Calculated properties

| compound | symmetry | case | method | remark | result |
|---|---|---|---|---|---|
| Al3Y | P63/mmc | 0.2 at.% excess Al | RPBE + transition-state theory with r²SCAN vibrations | the same calculation in r2SCAN missed its lab check on diffusion in compounds; a lower path may exist | local Arrhenius slope −kB ∂ln D/∂(1/T) at 300 °C for net-transport, non-tracer D of Y along c 3.18 eV; lg D of Y parallel to c at 100 °C, mass-transport diffusivity rather than tracer diffusivity, D in cm² s⁻¹ -45.1; lg D of Y parallel to c at 300 °C, mass-transport diffusivity rather than tracer diffusivity, D in cm² s⁻¹ -30.0; lg D of Y parallel to c at 400 °C, mass-transport diffusivity rather than tracer diffusivity, D in cm² s⁻¹ -25.9 |
| Ni_3 cluster on Ru(0001) with a 1/4 ML (2×2) O overlayer in hcp hollow sites | - | - | r²SCAN+rVV10 | the slab's magnetism may be an artefact; this method missed its lab check; reactions weren't searched for, so a lower one may exist | energy of the surface-bond-breaking configuration relative to the lowest-energy intact configuration -0.36 eV |
| amorphous SiO2 film surface with an areal OH density of 4.1/nm² | - | reaction O-H* + Mo(NtBu)2(NMe2)2 → O-Mo(NtBu)2(NMe2)* + HNMe2 (Mo(NtBu)2(NMe2)2 = bis(tert-butylimido)bis(dimethylamido)molybdenum) at a full inhibitor layer of bis(dimethylamino)dimethylsilane (bound by SiMe2(NMe2)2 + H* → SiC4H12N* + C2H7N; 2.1 per nm²), 1.45 nm² periodic slab, gas held at 10 Pa | transition-state theory on rev-vdW-DF2//r²SCAN+rVV10 | not checked against measurements; from a constrained structure, not a true saddle; one patch of a glass that a learned potential made; the slab has a lower form; with estimated vibrations | Arrhenius activation energy Ea with the adsorbed state as initial state, T = 250 °C 1.03 eV; log10(k/s⁻¹) from the adsorbed state at 250 °C -2.1; log10 of the backward rate constant (s⁻¹) at 250 °C 9.0; log10 γ (γ = reaction probability per collision) at 250 °C -15.9 |
| YGe3 | Cmcm, No. 63 | after r2SCAN structural relaxation, unit cell with c < a < b | DFT-PBEsol | - | ⟨vF⟩ 8.52 ×10⁵ m/s |
| clean amorphous Al2O3 | - | surface O atom (bonded to 2 Al, and to Al of the adsorbate; level with the adsorbate-free surface's top heavy atom) beside intact adsorbed AlMe2Cl, adsorbed at a surface density of 0.90 × 10¹⁴ per cm² | r²SCAN ΔSCF on r²SCAN+rVV10 geometries | its lab check passed, but had no case like this; one small patch, and a learned potential made the glass; at best metastable, as a reacted form is lower | O 1s BE (vs. E_vac of the adsorbate-free surface, one-point calibration to experiment) 536.89 eV; O 1s BE shift from the substrate signal 0.02 eV; O 1s core-level shift excluding final-state screening, relative to the same line of the substrate -0.12 eV; O 1s core-level shift from the substrate line (final-state part only) 0.14 eV |
| Zn(C2H5)Cl(a) → Zn(C2H5)(a) + Cl(a) on the Ir(111) facet | - | - | r²SCAN+rVV10//rev-vdW-DF2 | the same calculation in rev-vdW-DF2 missed its lab check | TS energy vs. gas-phase reactant -1.88 eV |
| the third transition state in the aqueous cleavage of the Hf-O bond of Hf(OH)3-OHf(OH)3 (a cluster model of HfO2) by H2SO4 | - | 3 further explicit waters, etchant at 1 mol/L, its parts already together, a path on which the metal first binds the new group; at this point: Hf-O breaks | B3LYP-D4/C-PCM | - | Hf(central)–O(leaving) bond length 3.138 Å; abs(ν_imag) 65 cm⁻¹ |
| the gas-phase ion-pair formation e⁻ + CH2FCHF2 → CHF2⁻ + CH2F⁺ + e⁻ | - | parent molecule: 1,1,2-trifluoroethane | PBE0-D3(BJ)//ωB97X-D3(BJ) | not checked against measurements | 0 K thermochemical threshold energy 12.50 eV |
| titanium disilicide (TiSi2) | Fddd, No. 70 | free-standing 0.64 nm thick (001) film, [100] transport at 300 K, thickness of 3 atomic layers, lattice parameters ordered a < b < c | RPBE on rescaled r²SCAN geometries | not checked against measurements | ballistic conductance per unit width at E − EF = -0.2 eV 4.75 G₀/nm; ballistic conductance per unit width at E − EF = -0.1 eV 5.10 G₀/nm; ballistic conductance per unit width at E − EF = +0.1 eV 5.60 G₀/nm; ballistic conductance per unit width at E − EF = +0.2 eV 5.62 G₀/nm |
| gas-phase reaction Pt(CH3)3Cp → Pt(CH3)3 + Cp | - | - | CCSD(T)//PBE0-D3(BJ) | not checked against measurements | molar reaction enthalpy at 298 K 322.6 kJ mol⁻¹ |
| a C dangling bond (backed by three Si) near the interface of SiO2 on the polar faces of 4H-SiC (model 3) | - | 0.9 Å into the 4H-SiC from interface 2, the C face, (000-1), of 4H-SiC against SiO2 | DFT-HSE06 | one site in one model; this method failed its lab check | ε(0/-1) − E_VBM, 4H-SiC 1.72 eV; energy of the 4H-SiC CBM above the 0/-1 transition level 1.41 eV; 0/-1 trap level above the valence band edge of amorphous SiO2 4.37 eV; conduction band minimum of amorphous SiO2 minus the (0/-1) charge transition level 3.10 eV |
| an adlayer of CH3 on Si-terminated tetragonal WSi2(112) | - | 1.24 nm² cell | optB88-vdW//rev-vdW-DF2 | not checked against measurements; the surface itself rearranges; may be far too high, as forms that rebuild the surface were set aside | average E_ads at 10.5 adsorbates/nm², negative for exothermic adsorption -1.96 eV |
| gas-phase dissociative electron attachment e⁻ + In(allyl)Me2 → In(allyl)Me + CH3⁻ | - | - | r²SCAN-D4//ωB97X-D3(BJ) | not checked against measurements | 0 K thermochemical threshold energy 2.48 eV |
| beta-trisilicon tetranitride | - | Al–vacancy defect pair (Al_Si–v_N), charge 0, on the N site with 3 Si at 1.73 Å, atom: Al with 3 N at 1.81 Å, part of the defect | r²SCAN ΔSCF | such values missed their lab check, which had only other elements | Al 2p core-level binding energy shift relative to substitutional Al on the Si site in charge state -1 1.27 eV; initial-state Al 2p binding-energy shift with respect to the Al_Si defect with charge -1 1.56 eV; final-state component of the Al 2p CLS (vs. Al_Si with q = -1) -0.29 eV |
| elementary step AlHBr2* + * → AlBr2* + H* on Al3Ti(110) with Al termination | - | - | optB88-vdW//rev-vdW-DF2 | the same calculation in rev-vdW-DF2 missed its lab check | activation energy from the adsorbed reactant 0.41 eV; TS energy vs. gas-phase reactant -1.65 eV |
| near-interface Ga dangling bond with three N back-bonds at Al2SiO5/GaN(0001) | - | in the GaN, 0.8 Å away from interface 1 with Al2SiO5, gallium face (0001) | DFT-r2SCAN | one site in one model; one charge is only metastable; the same calculation in HSE06 failed its lab check on Si and SiC | Et − Ev (0/-1), GaN 2.90 eV |
| amorphous In-Ga-Zn-O (In:Ga:Zn = 4:2:3) | - | In atom (bonded to 6 O; 2.67 Å from the defect) at interstitial H (charge +1; as a hydroxyl; nearest metals In at 2.7 Å, Ga at 2.7 Å, In at 2.8 Å, In at 2.8 Å and Ga at 3.2 Å) | HSE06 on r²SCAN geometries | such values missed their lab check, which had only other elements; a learned potential made the glass | C_Q(¹¹⁵In) 121 MHz |
| reaction between 1 mol of RhCl(CO)2 gas and 1/6 mol of Al(CH3)3 gas giving 1 mol of solid Rh, 1/6 mol of AlCl3 gas, 1/2 mol of CH3Cl gas and 2 mol of CO gas | - | - | CCSD(T) with measured sublimation enthalpies | - | change in enthalpy on reaction, ΔH, at 298 K -0.81 eV |
| one F atom on free-standing monolayer h-BN with a four-atom hole (one N and its three neighbours) whose 6 rim atoms are replaced by O | - | as landed | HSE06-D3(BJ) on r²SCAN+rVV10 geometries | - | net magnetic moment 1 μB; calculated HOMO–LUMO gap at the Γ point in a periodic sheet of 68 atoms 1.02 eV |
| gas-phase dissociation GeCl3(NHMe) → GeCl2(NHMe) + Cl | - | - | ωB97M-V//ωB97X-D3(BJ) | not checked against measurements | ΔE_diss(0 K) 3.83 eV |
| Si(100)-(2×1) with the dangling bond of every dimer atom saturated by one H | - | C atom (in C13H17HfO; bonded to 3 H and C; 3.8 Å above the adsorbate-free surface's top heavy atom) of the adsorbed product of the step Si-H* + Hf(MeCp)2Me(OMe) → Si-Hf(MeCp)2(OMe)* + CH4, adsorbed at a surface density of 0.85 × 10¹⁴ per cm² | PBEsol ΔSCF on r²SCAN+rVV10 geometries | its lab check passed, but had no case like this; the product may have lower forms | C 1s BE (vs. E_vac of the adsorbate-free surface, one-point calibration to experiment) 290.09 eV |
| (110) 180° domain wall in tetragonal KNbO3 | - | under -3% biaxial strain in the plane normal to the polar axis | LDA on r²SCAN+rVV10 geometries | not checked against measurements | domain wall energy 48.8 mJ/m² |
| non-crystalline Ga-Zn oxide of metal composition Ga:Zn = 1:2 | - | 48 Zn atoms, pristine, quenched model 2 | DFT-r2SCAN | not checked against measurements; a learned potential made the glass | mean initial-state Zn 1s BE shift of the 43 atoms with 4 O nearest neighbors (vs. the overall Zn mean) 0.02 eV; mean initial-state Zn 1s BE shift of the 5 atoms with 5 O nearest neighbors (vs. the overall Zn mean) -0.14 eV |
| Si-O• defect near the SiO2/Si(001) interface in interface model 4 | - | distance from interface 2 into the amorphous SiO2: 3.1 Å | TASK | one site in one model; shallow levels aren't counted; a metastable neutral radical may be missing | equilibrium charge state for any Fermi level position in the Si gap -1 e |